{"formula": "Rb3Ag3As2", "sg": "R-3m, No. 166", "xc": "GLLB-SC", "calculated Eg (GLLB-SC) [eV]": 2.75}
{"formula": "Na2As2SeS3", "sg": "P1", "xc": "GLLB-SC", "calculated Eg (GLLB-SC) [eV]": 2.08}